First-principles data

crystal & space group & method & average plasma frequency ωp [eV] \\
\hline
vanadium trialuminide & I4/mmm & r2SCAN, from the Fermi surface & 2.26 \\
CaCuO3 & Pm-3m & r2SCAN, from the Fermi surface & 5.01 \\
CoBe12 & I4/mmm & PBE, from the Fermi surface & 3.70 \\
Zr2TiTe & I-4 & r2SCAN, from the Fermi surface & 1.44 \\
Cu3Au-type Pt3Ge & - & PBEsol, from the Fermi surface & 2.89 \\
Cd3In & Pm-3m & r2SCAN+rVV10, from the Fermi surface & 9.67 \\
Li4PdPt3 & P-6m2 & r2SCAN+rVV10, from the Fermi surface & 6.93 \\
Pd2InSb & Fm-3m & r2SCAN, from the Fermi surface & 5.73 \\